Calculated properties

Compound	Symmetry	Theory	Average κ_lat (r2SCAN+vdW, 300 K) [W/m·K]
LiBaSb	P63/mmc, #194	Boltzmann equation in r2SCAN+rVV10	3.75